First-principles data

We ran WC on a Bi atom occupying a Sn lattice site (site 1 of 2) in Sn2Si4CGe5 (space group P1) (substituted fraction x = 1/4) (remark: doubtful: it includes the strain energy of another functional's geometry) and found that its substitution energy is 0.95 eV.

We ran MACE-MPA-0 (machine-learned potential) on a Cd atom occupying a Ga lattice site in ScCu2GaO4 (space group P-3m1) (substituted fraction x = 1/4) and found that its substitution energy is 2.25 eV.

We ran GGA-PBE on an Ag atom occupying an Au lattice site (2-fold site) in Au2P3 (space group C2/m) (substituted fraction x = 1/12) and found that its substitution energy is 0.25 eV.

When a Ge atom occupying a P lattice site in InAlPSb (space group R3m) (substituted fraction x = 1/7) is calculated with PET-MAD-S 1.6 (machine-learned potential), the substitution energy is 1.20 eV.

We ran TPSS on a Zn atom occupying an Al lattice site (site 1 of 2) in InAl2P3 (space group P3m1) (substituted fraction x = 1/8) (remark: doubtful: it includes the strain energy of another functional's geometry) and found that its substitution energy is 1.52 eV.

We ran GGA-PBE on a Mg atom occupying an In lattice site in Ag6InSn (space group Pmm2) (substituted fraction x = 1/4) and found that its substitution energy is -0.75 eV.

We ran MACE-MPA-0 (machine-learned potential) on a Ta atom occupying a Zr lattice site in Ba2ZrTiO6 (space group Fm-3m) (substituted fraction x = 1/4) and found that its substitution energy is 0.67 eV.

We ran DFT-LDA on an As atom occupying a S lattice site (site 3 of 3) in TiMoS3Se (space group P3m1) (substituted fraction x = 1/12) and found that its substitution energy is 2.30 eV.

When Al substituting for In in PtIn2 (space group Fm-3m) (1 in 16) is calculated with GGA-PBEsol, the substitution energy is -0.33 eV.

When a S atom occupying a Cl lattice site in cubic antiperovskite Na3OCl (substituted fraction x = 1/8) is calculated with PW91 (remark: doubtful: it includes the strain energy of another functional's geometry), the substitution energy is 2.40 eV.

We ran GGA-PBE on a F atom occupying an O lattice site in NaCl-type LaO (substituted fraction x = 1/16) (remark: doubtful: it includes the strain energy of another functional's geometry) and found that its substitution energy is 1.00 eV.

We ran MACE-MPA-0 (machine-learned potential) on a Si atom occupying a B lattice site in ScBS3 (space group I-4m2) (substituted fraction x = 1/5) and found that its substitution energy is -1.41 eV.

We ran GGA-PBEsol on a Co atom occupying a Cu lattice site in Au3CuNi2Sn2 (space group Amm2) (substituted fraction x = 1/4) and found that its substitution energy is 0.60 eV.

We ran GGA-PBEsol on Ge substituting for Al in layered hexagonal AlN (space group P63/mmc) (1 in 16) and found that its substitution energy is 4.96 eV.

We ran GGA-PBEsol on Br substituting for Se (site 2 of 2) in HfSSe (space group R3m) (1 in 8) (remark: doubtful: it includes the strain energy of another functional's geometry) and found that its substitution energy is -0.48 eV.

When a N atom occupying a C lattice site (next to 6 Ti) in NbTi3C4 (space group R-3m) (substituted fraction x = 1/16) is calculated with PET-OMat-S (machine-learned potential), the substitution energy is -2.02 eV.